DFT results

Formula & Symmetry & System & Theory & Remark & Pt 4f core-level shift with respect to the platinum interstitial in the 0 charge state [eV] \\
\hline
4H-SiC & P63mc & Pt on Si's site, 4H polytype, charge +2, on the Si site with 4 C at 1.89 to 1.90 Å, atom: Pt with 4 C at 2.00 to 2.03 Å, part of the defect & PBEsol ΔSCF on r2SCAN geometries & such values missed their lab check, which had only other elements; less sure, as charge may have moved towards the hole & 2.11 \\